DFT results

Pt11InGe24 (space group P2/m)
functional: r²SCAN
formation energy per atom: -0.27 eV/atom

Sc5ZrN4 (space group C2/m)
functional: r²SCAN+rVV10
formation energy per atom: -1.76 eV/atom

CuIn4Li (space group I4/mcm, No. 140)
functional: r²SCAN
formation energy per atom: -0.12 eV/atom

BrOV (space group Pmmn, No. 59)
functional: r²SCAN+U+rVV10
formation energy per atom: -1.87 eV/atom

Ni7Pt5 (space group P2)
functional: r²SCAN
formation energy per atom: -0.10 eV/atom

Fe3HgO32P8Zn8 (space group P-1, No. 2)
functional: r²SCAN+U
formation energy per atom: -2.15 eV/atom

SeSi (space group Pnma, No. 62)
functional: r²SCAN+D4
formation energy per atom: 0.01 eV/atom

CaNi2Si2 (space group I4/mmm, No. 139)
functional: r²SCAN
formation energy per atom: -0.65 eV/atom